Calculated properties

adsorbed H₂O on hydroxylated alpha-Al₂O₃(0001), 15.3 bridging OH/nm², undissociated, 0.73 molecules/nm²
functional: r2SCAN+rVV10
deformation energy of the surface: 0.06 eV
deformation energy of the adsorbate: 0.04 eV
interaction energy of the deformed adsorbate and surface: -0.80 eV
nonlocal dispersion term of the adsorption energy: -0.10 eV
zero-point energy change on adsorption: 0.09 eV
highest harmonic wavenumber of the adsorbate: 3878 cm-1

H₂ on fluorinated monoclinic HfO₂(1̄11) with 18.3 F/nm², undissociated, 0.76 molecules/nm²
functional: r2SCAN+rVV10
remark: the surface is metastable, as it has a lower form
deformation energy of the surface: 0.01 eV
deformation energy of the adsorbate: 0.00 eV
interaction energy of the deformed adsorbate and surface: -0.11 eV
nonlocal dispersion term of the adsorption energy: -0.06 eV
zero-point energy change on adsorption: 0.07 eV
highest harmonic wavenumber of the adsorbate: 4371 cm-1

dicobalt hexacarbonyl tert-butylacetylene adsorbed on Si(111), with one CH3 on each top Si atom, coverage 0.87 per nm², intact
functional: r2SCAN+rVV10
deformation energy of the surface: 0.03 eV
deformation energy of the adsorbate: 0.01 eV
interaction energy of the deformed adsorbate and surface: -0.72 eV
nonlocal dispersion term of the adsorption energy: -0.57 eV

SiMe3(NMe2) adsorbed on bare α-quartz SiO2(0001), closed by siloxane bridges, undissociated, 0.70 molecules/nm²
functional: r2SCAN+rVV10
deformation energy of the surface: 0.01 eV
deformation energy of the adsorbate: 0.02 eV
interaction energy of the deformed adsorbate and surface: -0.55 eV
nonlocal dispersion term of the adsorption energy: -0.37 eV

atomic Cl adsorbed on bare Ir(111), coverage 0.98 per nm²
functional: r2SCAN+rVV10
deformation energy of the surface: 0.14 eV
interaction energy of the deformed adsorbate and surface: -3.40 eV
nonlocal dispersion term of the adsorption energy: -0.22 eV
zero-point energy change on adsorption: 0.03 eV
highest harmonic wavenumber of the adsorbate: 245 cm-1

SiMeCl3 adsorbed on TiN(111), with a full layer of NH in the places of the next N, undissociated, 1.08 molecules/nm²
functional: r2SCAN+rVV10
remark: an idealized termination
deformation energy of the surface: 0.03 eV
deformation energy of the adsorbate: 0.00 eV
interaction energy of the deformed adsorbate and surface: -0.49 eV
nonlocal dispersion term of the adsorption energy: -0.34 eV

W(CO)₆/amorphous InGaZnO₄ adsorption system with a bare substrate, undissociated, 0.86 molecules/nm²
functional: r2SCAN+rVV10
remark: one small patch, and a learned potential made the glass; a bond of the surface opens
deformation energy of the surface: 3.84 eV
deformation energy of the adsorbate: 2.37 eV
interaction energy of the deformed adsorbate and surface: -7.61 eV
nonlocal dispersion term of the adsorption energy: -0.70 eV

SiMe2(NMe2)2 adsorbed on a free monolayer of MoS2, undissociated, 0.72 molecules/nm²
functional: r2SCAN+rVV10
deformation energy of the surface: 0.00 eV
deformation energy of the adsorbate: 0.08 eV
interaction energy of the deformed adsorbate and surface: -0.62 eV
nonlocal dispersion term of the adsorption energy: -0.47 eV

ZnMe2 adsorbed on bare Ge(100), with buckled dimers (p(2×2)), undissociated, 0.78 molecules/nm²
functional: r2SCAN+rVV10
remark: at best metastable, as a reacted form is lower in r2SCAN+rVV10
deformation energy of the surface: 0.02 eV
deformation energy of the adsorbate: 0.04 eV
interaction energy of the deformed adsorbate and surface: -0.74 eV
nonlocal dispersion term of the adsorption energy: -0.31 eV

HfCl4 adsorbed on amorphous Si3N4 with 4.3 F and 4.3 NH per nm², coverage 0.86 per nm², intact
functional: r2SCAN+rVV10
remark: one small patch, and a learned potential made the glass; the surface is metastable, as it has a lower form
deformation energy of the surface: 0.33 eV
deformation energy of the adsorbate: 0.40 eV
interaction energy of the deformed adsorbate and surface: -1.71 eV
nonlocal dispersion term of the adsorption energy: -0.41 eV
zero-point energy change on adsorption: 0.02 eV
highest harmonic wavenumber of the adsorbate: 375 cm-1

AlMe2Cl adsorbed on fluorinated anatase TiO2(101), with 5.2 terminal F and 5.2 bridging F per nm², undissociated, 0.86 molecules/nm²
functional: r2SCAN+rVV10
remark: a bond of the surface opens
deformation energy of the surface: 2.70 eV
deformation energy of the adsorbate: 0.88 eV
interaction energy of the deformed adsorbate and surface: -4.43 eV
nonlocal dispersion term of the adsorption energy: -0.35 eV

tricarbonyl(2,3-dimethylbutadiene)ruthenium adsorbed on Si0.5Ge0.5(100)-(2×1), with one H on each dimer atom, coverage 0.82 per nm², intact
functional: r2SCAN+rVV10
remark: one random arrangement of the alloy
deformation energy of the surface: 0.01 eV
deformation energy of the adsorbate: 0.01 eV
interaction energy of the deformed adsorbate and surface: -0.58 eV
nonlocal dispersion term of the adsorption energy: -0.46 eV

AlMeCl2 adsorbed on bare RuAl(110), undissociated, 1.00 molecules/nm²
functional: r2SCAN+rVV10
remark: at best metastable, as a reacted form is lower in r2SCAN+rVV10
deformation energy of the surface: 0.21 eV
deformation energy of the adsorbate: 0.87 eV
interaction energy of the deformed adsorbate and surface: -3.47 eV
nonlocal dispersion term of the adsorption energy: -0.46 eV

BCl₃ on a free-standing WSe₂ monolayer, undissociated, 0.66 molecules/nm²
functional: r2SCAN+rVV10
deformation energy of the surface: 0.00 eV
deformation energy of the adsorbate: 0.00 eV
interaction energy of the deformed adsorbate and surface: -0.36 eV
nonlocal dispersion term of the adsorption energy: -0.27 eV
zero-point energy change on adsorption: 0.01 eV
highest harmonic wavenumber of the adsorbate: 941 cm-1